An O atom (neighbours Ga at 1.95 Å (which has 5 O), Ga at 2.10 Å (5 O), In at 2.14 Å (5 O), In at 2.17 Å (6 O); 2.45 Å from the defect) at an O vacancy (charge 0; the missing O was bonded to 1 In, 2 Ga and 1 Zn; nearest metals Ga at 1.5 Å, Zn at 1.7 Å, Ga at 2.3 Å, In at 2.3 Å and Ga at 3.5 Å) in amorphous 1:4:1 indium-gallium-zinc oxide was studied in LAK with a full core hole on r2SCAN geometries (remark: such values missed their lab check; a learned potential made the glass), where its shift in the O K-edge absorption threshold with respect to the same atom without the defect equals -0.09 eV and its shift of the intensity-weighted mean energy of the O K-edge absorption vs. the same atom with the defect absent equals -0.14 eV.

An O atom (of a hydroxyl; neighbours Ga at 1.90 Å (which has 5 O), Zn at 2.10 Å (4 O), Zn at 2.13 Å (4 O); H at 0.993 Å; 0.99 Å from the defect) at interstitial H (charge +1; as a hydroxyl; nearest metals Ga at 2.3 Å, Zn at 2.4 Å, Zn at 2.5 Å, Zn at 2.5 Å and Ga at 2.9 Å) in InGaZnO4 (amorphous, low density, 5.53 g/cm³) was studied in r2SCAN with a full core hole (remark: such values missed their lab check; a learned potential made the glass), where its shift in the O K-edge absorption threshold with respect to the same atom without the defect equals 2.00 eV and its shift of the intensity-weighted mean energy of the O K-edge absorption vs. the same atom with the defect absent equals 0.88 eV.